Simulation summary

| Crystal | Space group | Theory | Largest atomic magnetic moment [μB] | μ_0M_s [T] | abs((N_↑ − N_↓)/(N_↑ + N_↓)) at EF [%] | Energy by which FM order is favored over the best competing order [meV per magnetic atom] |
|---|---|---|---|---|---|---|
| Mn2Sc7S10 | C2/m | r2SCAN+rVV10 | 4.17 | 0.00 | 0.0 | -7 |